Computed values

amorphous GaZnO_x (Ga/Zn = 5/1), O atom (bonded to 2 Ga and 1 Zn; 2.14 Å from the defect) at an O vacancy (charge +2; the missing O was bonded to 3 Ga; nearest metals Ga at 2.3 Å, Ga at 2.3 Å, Ga at 2.6 Å, Ga at 2.8 Å and Ga at 3.5 Å) | r2SCAN (remark: such values missed their lab check; a learned potential made the glass) | ¹⁷O NMR quadrupolar coupling parameter C_Q 4.85 MHz | electric field gradient asymmetry parameter 0.80
amorphous Ga-Zn oxide (Ga:Zn = 1:1), O atom (bonded to 1 Ga and 2 Zn; 2.52 Å from the defect) at an O vacancy holding one H (charge +1; as H on metal; the missing O was bonded to 2 Ga and 1 Zn; nearest metals Zn at 1.9 Å, Ga at 2.1 Å, Ga at 2.2 Å, Ga at 3.2 Å and Zn at 3.2 Å) | r2SCAN (remark: not checked against measurements; a learned potential made the glass; without the cell's charged background, about 0.2 eV higher per unit of positive charge; with the core hole its sign may differ) | O 1s XPS binding energy shift (initial-state approximation) referenced to the mean of all O sites in the defect-free film -0.19 eV | defect-induced initial-state shift in the O 1s binding energy of the same atom 0.09 eV
Y-Pd-Ga compound YPd2Ga (Pnma, orthorhombic), r2SCAN structure, axes c < b < a | r2SCAN | Sharvin conductance per unit area through the (111) plane 0.446 ×10¹⁵ S/m²
CH3CH2CHC/IrAl(110) with mixed Al/Ir termination | optB88-vdW//rev-vdW-DF2 (remark: the same calculation in rev-vdW-DF2 missed its lab check) | formation energy (reference species: CH4(g), H2(g)) 3.25 eV
the reaction Rh(acac)(cod)* → Rh(CH3C(O)CHC(CH2)O)(cod)* + H* on Rh(211), acac: acetylacetonate, cod: 1,5-cyclooctadiene | rev-vdW-DF2 (remark: this method puts whole depositions too far uphill) | ΔE of reaction with adsorbates at infinite separation -1.09 eV
ditungsten nitride (W2N) (I4_1/amd, tetragonal), random vacancies on the W sublattice, 3.1 per 100 lattice sites, or 5% of the W sites | r2SCAN on PBEsol geometries | approximate W share of the projected DOS at the Fermi level 93 % | approximate N share of the projected DOS at the Fermi level 7 %
As in place of one Mo atom 4.6 Å below the Mo(100) surface | RPBE on rescaled rev-vdW-DF2 geometries (remark: the same calculation in rev-vdW-DF2 missed its lab check on pure metals) | substitutional impurity formation energy (μ_As set by gaseous AsH3 minus 3/2 H2, μ_Mo by bulk solid Mo) 0.46 eV
decomposition of surface-bound Al(CH3)F2 to surface-bound AlF2 and CH3 on aluminum-terminated Al3Ti(110) | RPBE//rev-vdW-DF2 | activation energy (Ea) relative to the adsorbed reactant state 0.50 eV | ETS relative to the gas-phase reactant -0.69 eV
clean TiN(100), Cl atom (bonded to B, and to Ti of the surface; one of 3 alike) of intact adsorbed BCl3, coverage 0.86 per nm² | RPBE ΔSCF on r2SCAN+rVV10 geometries (remark: not checked against measurements) | Cl 2p3/2 binding energy shift relative to Cl bonded to B in gas-phase BCl3 (work function of the adsorbate-free surface added) -4.09 eV
amorphous InGaZnO4 (cooled at 3 K/ps), In atom (neighbours O at 2.07, 2.13, 2.19, 2.22, 2.25 and 2.36 Å; nearest metal Ga at 3.17 Å; 2.63 Å from the defect) at interstitial H (charge +1; as a hydroxyl; nearest metals Zn at 2.4 Å, In at 2.6 Å, In at 2.7 Å, In at 2.8 Å and In at 2.8 Å) | HSE06 on r2SCAN geometries (remark: such values missed their lab check, which had only other elements; a learned potential made the glass; the sign means little, as η is near 1) | ¹¹⁵In nuclear quadrupole coupling constant (C_Q) -223 MHz | electric field gradient asymmetry parameter 0.93
amorphous In-Ga-Zn-O (In:Ga:Zn = 1:1:2), O atom (bonded to 1 Ga and 3 Zn; 3.95 Å from the defect) at interstitial H (charge -1; as a hydroxyl; nearest metals Ga at 2.3 Å, Zn at 2.4 Å, Zn at 2.5 Å, Zn at 2.5 Å and In at 3.1 Å) | HSE06 on r2SCAN geometries (remark: such values missed their lab check; a learned potential made the glass; it may ionize in a larger cell; metals trap two of the electrons, and in HSE06 such forms are almost never as stable as charge +1) | ¹⁷O NMR quadrupolar coupling parameter C_Q 1.30 MHz
the gas-phase dissociation ZrF2(OH) → ZrF(OH) + F | CCSD(T)//ωB97X-D3(BJ) (remark: not checked against measurements; a ground state's spin is unsure) | 0 K bond dissociation energy 6.99 eV
neutral Sc atom interacting with a neutral Ru atom in vacuum, lowest electronic state found, spin-unrestricted | scalar-relativistic r2SCAN | net unpaired electron count at an internuclear distance of 0.6 Å 1 | net unpaired electron count at an internuclear distance of 0.7 Å 1 | net unpaired electron count at an internuclear distance of 0.8 Å 1 | net unpaired electron count at an internuclear distance of 0.9 Å 1 | net unpaired electron count at an internuclear distance of 1 Å 1 | net unpaired electron count at an internuclear distance of 1.1 Å 1
gaseous MoCl2Br3⁻, anion of: tribromodichloromolybdenum | ωB97M-V//ωB97X-D3(BJ) | ground-state multiplicity 3
appearance of Cl⁺ from gaseous CrO2Cl(NH2) under electron impact (co-products: CrO2(NH2) + 2 e⁻) | PBE0-D3(BJ)//ωB97X-D3(BJ) (remark: not checked against measurements; the double hybrid and the other functionals disagree) | thermochemical threshold at 0 K 16.00 eV
gas-phase abstraction from TaCl5 by CH3 to form TaCl4 and CH3Cl | transition-state theory with Eckart tunneling on PBE0-D3(BJ)//ωB97X-D3(BJ) (remark: not checked against measurements; strong spin-orbit coupling is left out) | log10 k at 100 °C (high-pressure limit, k in cm³ molecule⁻¹ s⁻¹) -16.5 | log10 k at 200 °C (high-pressure limit, k in cm³ molecule⁻¹ s⁻¹) -15.7 | log10 k at 300 °C (high-pressure limit, k in cm³ molecule⁻¹ s⁻¹) -15.1 | log10 k at 400 °C (high-pressure limit, k in cm³ molecule⁻¹ s⁻¹) -14.7